Calculated properties

TiMo3CN3 (Pm-3m) (keeping the TiNb3CN3 lattice) was studied in r2SCAN meta-GGA, where its average nearest-neighbor distance ⟨dNN⟩ equals 2.196 Å and its avg. NN distance at the Mo site (6 neighbors) equals 2.196 Å.
Within DFT (PBEsol), intermetallic V5Ru (Cmmm) (+1.5% (100) biaxial strain, out-of-plane dimension fixed) is found to have a density of states within about 0.2 eV of the Fermi energy of 1.013 states/eV per atom, a strain energy per atom of 8.887 meV per atom and a mean in-plane stress σ∥ (positive = tensile) of 6.957 GPa.
Within HSE06 hybrid DFT, intermetallic Ti2IrAl3 (R-3m) is found to have a calculated electronic band gap of 0.0 eV.
Ti4Nb4Se3S (I4mm) was studied in r2SCAN+D3(BJ), where its density of states within about 0.4 eV of the Fermi energy equals 0.601 states/eV per atom, its max. Γ phonon freq. (computed cell) equals 323.6 cm^-1 and its mixing energy relative to TiNbSe and TiNbS in the P4/nmm structure equals 3.943 meV per atom.
Pb2CdS3 (Immm) (+4.5% biaxial strain in the (001) plane) was studied in DD-RSH-CAM, where its calculated electronic band gap equals 1.1 eV.
Within DFT (PBEsol), GaAl2B2N5 (R3m) is found to have a calculated electronic band gap of 2.6 eV.
Within DFT-LDA, AlGa2PSb2 (Cm) is found to have a density of states within about 0.4 eV of the Fermi energy of 0.064 states/eV per atom.
LuCuSn (P63/mmc) was studied in r2SCAN meta-GGA, where its density of states within about 0.2 eV of the Fermi energy equals 0.299 states/eV per atom.
Within HSE06 hybrid DFT, the scandium gallium nitride ScGaN2 (P2/m) ((100) biaxial strain, ε = -2.4%) is found to have a mean atomic volume of 10 Å³/atom.
Within r2SCAN meta-GGA, La4SeS3Cl4 (Pm) is found to have a calculated electronic band gap of 2.0 eV.
the cobalt tin fluoride CoSnF6 (R-3) was studied in PET-OMat-S (machine-learned potential), where its lowest zone-center optical phonon frequency (negative if imaginary) equals 98.35 cm^-1.
the magnesium lutetium tin oxide MgLu2SnO6 (R-3) was studied in SevenNet-0 (machine-learned potential), where its B0 equals 105 GPa.
Within GFN1-xTB (tight binding), the gallium aluminum phosphide GaAl4P5 (I-4) ((110) biaxial strain, ε = +1%) is found to have a mean atomic volume of 22 Å³/atom.
MgHgGe2P4 (I-4) was studied in DFT (PBEsol), where its electron effective mass equals 0.10 mₑ.
Within PET-OMAD-S (machine-learned potential), CGe2Si5 (I-42m) is found to have a formation energy from the elements of 0.1 eV atom⁻¹.
AgCdAsS4 (I-4) was studied in revPBE0, where its calculated electronic band gap equals 3.3 eV.